Computed values

Crystal & Theory & Remark & Harmonic lattice specific heat C$_{V}$ at 500 K [J g⁻¹ K⁻¹] & Harmonic lattice specific heat C$_{V}$ at 600 K [J g⁻¹ K⁻¹] \\
\hline
Si$_{0.28}$Sr$_{0.26}$Al$_{0.23}$Zr$_{0.23}$O$_{x}$N$_{y}$ glass (N/(N+O) = 0.44) & r2SCAN+rVV10 & a learned potential made the glass & 0.636 & 0.665 \\
Ir$_{39}$Ni$_{52}$Ta$_{9}$ glass & DFT-r2SCAN & a learned potential made the glass; some cells are partly ordered & 0.200 & 0.202 \\